Simulation summary

Within r2SCAN, an O atom (bonded to 2 In and 2 Ga; 3.42 Å from the defect) at an O vacancy holding one H (charge -1; as H on metal; the missing O was bonded to 2 In and 1 Ga; nearest metals In at 1.4 Å, In at 2.1 Å, Ga at 2.7 Å, Ga at 3.2 Å and Zn at 3.2 Å) in low-density a-InGaZnO4 (ρ = 5.53 g/cm³) (remark: not checked against measurements; a learned potential made the glass; it may ionize in a larger cell; metals trap two of the electrons, and in HSE06 such forms are almost never as stable as charge +1; without the cell's charged background, about 0.2 eV higher per unit of positive charge; with the core hole its sign may differ) is found to have a ΔEB(O 1s, initial state) with respect to the pristine-film O average of -0.27 eV and an initial-state O 1s core-level binding energy shift relative to the same atom in the defect-free structure of -0.39 eV.